compound & space group & system & functional & remark & ordinary weak-field Hall coefficient at 295 K (negative if electron-like) (field along a) [×10⁻¹⁰ m³/C] & ordinary weak-field Hall coefficient at 295 K (negative if electron-like) (field along c) [×10⁻¹⁰ m³/C] & ordinary weak-field Hall coefficient at 295 K (negative if electron-like) (averaged over directions) [×10⁻¹⁰ m³/C] \\
\hline
Zr$_{5}$Al$_{4}$ & P6$_{3}$/mcm & r2SCAN-optimized geometry & r2SCAN with spin–orbit coupling + Boltzmann transport with a constant mean free path & the same calculation in r2SCAN missed its lab check; so anisotropic that a polycrystal's value can lie far from the mean & -0.925 & 12.4 & 3.53 \\